[PBEsol] TlCrVI₆ [No. 149], (112̄0) facet, 14.2 Å thin film: nearest-neighbor distance averaged over all atoms = 2.759 Å, slab thickness d between the centres of the outermost atoms = 14.03 Å, minimum nearest-neighbour distance = 2.614 Å
[MEAM (force field)] V2Ni3 [Cmcm]: average volume per atom = 12.5 A^3/atom
[mBJ] Ba₂ZrMnO₆ [No. 225] (remark: not the ground state; doubtful): electron band mass = 1.00 mₑ
[r2SCAN+rVV10] Ta₂MoN₃ [No. 187], (112̄0) facet, 5.8 Å thin film: workfunction = 4.54 eV
[SevenNet-0 (machine-learned potential)] K₂AgVCl₆ [No. 164], neutral Ag-on-K antisite, 30 atoms per supercell, pure elements as reference: E_f = 3.30 eV
[WC] Ti₂Co, (001) film, around 10 Å thick, {100} surface in the parent cubic setting: density of states within about 0.2 eV of the Fermi energy = 1.383 states/eV per atom, highest spin moment of any atom = 0.000 μB
[SevenNet-l3i5 (machine-learned potential)] TiCu₃Ni₂ [No. 160]: polycrystalline shear wave velocity = 2.773 km s⁻¹, elastic Debye temperature θ_D = 401.5 K
[PBEsol] Ta₃B₂ [No. 127], O atom occupying a B lattice site, substituted fraction x = 1/12: density of states within about 0.4 eV of the Fermi energy = 0.312 states/eV per atom
[vdW-DF3-opt2] antiperovskite Ni₃ZnC: density of states within about 0.4 eV of the Fermi energy = 0.694 states/eV per atom
[PBEsol] Sn2La3BiPb2O12 [R3]: enthalpy of formation = -2.19 eV per atom
[PBEsol] Ti₃Cu₄Al [No. 25], Ge atom occupying an Al lattice site, substituted fraction x = 1/4: density of states within about 0.4 eV of the Fermi energy = 0.633 states/eV per atom
[PBEsol] ScW [P4/nmm], (001) surface, 15.0 Å film: workfunction = 3.07 eV
[r2SCAN+rVV10] YNiZn4 [P-6m2]: enthalpy of formation = -0.38 eV per atom
[HSE06] CuZnCr₄S₈ [No. 119]: density of states within about 0.4 eV of the Fermi energy = 0.230 states/eV per atom, spin polarisation in the vicinity of the Fermi level = 67.04 %, highest spin moment of any atom = 2.963 μB
[PBEsol] ScBi₂InO₆ [No. 146]: G_H = 41.97 GPa, isotropic Young's modulus in the Voigt–Reuss–Hill (VRH) scheme = 111.3 GPa, elastic constant C11 = 198.5 GPa, elastic constant C12 = 118.9 GPa
[HSE06] BaCaRh₂Ge₂ [No. 99], neutral Ge-on-Rh antisite, 24 atoms per supercell, pure elements as reference (remark: doubtful: it includes the strain energy of another functional's geometry): E_f = 2.69 eV
[PBEsol] W₂IrRh₃Al₂ [No. 107]: polycrystalline P-wave velocity = 5.902 km s⁻¹, polycrystalline shear wave velocity = 3.379 km s⁻¹, elastic Debye temperature θ_D = 465.6 K
[r2SCAN] K₁₀PdPtAg₂O₄ [No. 139]: average volume per atom = 29.0 A^3/atom
[TM] La₃ZnO [No. 74], neutral C interstitial defect, 30-atom host supercell (remark: doubtful: the cell, or its vacuum, may be too small for this result): density of states within about 0.4 eV of the Fermi energy = 0.728 states/eV per atom
[HSE06+D3(BJ)] FeNiTe [No. 164], sheet, number of layers: 1 (remark: doubtful: it includes the strain energy of another functional's geometry): enthalpy of formation = -0.12 eV per atom
[HSEsol] ZrVN₂ [No. 123]: net magnetic moment μ = 0.50 μB/atom
[PBEsol] Ca₂SbAt [No. 166]: computed largest eigenvalue gap in the neighborhood of the Fermi level = 1.117 eV, computed ε(lowest unoccupied) − ε(highest occupied) = 1.117 eV
[r2SCAN] Ge2Si5C [Cm], (010) surface, 7.3 Å film: E_surf = 1.03 J/m2
[PBEsol] B6Sb [R-3m]: unit cell dimension a = 6.439 Å, c-axis length = 11.98 Å, density ρ = 4.324 g/cm^3, nearest-neighbor distance averaged over all atoms = 1.811 Å, mean nearest-neighbour (NN) distance of antimony for a coordination number of 3 = 2.164 Å
[r2SCAN] Li2Cu2TiS4 [I-42m], neutral S vacancy, 36-atom cell: mean outward displacement of first-shell atoms from the defect site = -0.080 Å, largest displacement of a host atom = 1.142 Å
[MACE-MPA-0+D3(BJ) (machine-learned potential)] In2Ga5As6Sb [Cm], neutral H interstitial, 42-atom cell, from the pure elements: E_f = 1.11 eV
[rVV10] paraelectric SbSI [No. 62], P atom occupying a Sb lattice site, substituted fraction x = 1/8: substitution energy = 0.74 eV
[HSE06] Zn₈S₃Se₄Te [No. 6]: computed largest eigenvalue gap in the neighborhood of the Fermi level = 1.873 eV, computed ε(lowest unoccupied) − ε(highest occupied) = 1.873 eV
[HSE06] YAsTe [No. 129], neutral Te-site vacancy, 48-atom host supercell: density of states within about 0.4 eV of the Fermi energy = 0.161 states/eV per atom
[HISS] Mo₃Cr [No. 123]: computed energy band gap = 0.00 eV
[r2SCAN] PuSi [No. 62], (001) facet, 11.2 Å thin film: density of states within about 0.2 eV of the Fermi energy = 0.865 states/eV per atom, spin polarisation in the vicinity of the Fermi level = 68.93 %, highest spin moment of any atom = 5.537 μB
[PBEsol] TiCoNi₆ [No. 123], Fe atom occupying a Ni lattice site (site 1 of 2), substituted fraction x = 1/24: density of states within about 0.4 eV of the Fermi energy = 1.098 states/eV per atom, spin polarisation in the vicinity of the Fermi level = -55.49 %, total magnetic moment per cell = 16.38 μB, highest spin moment of any atom = 2.077 μB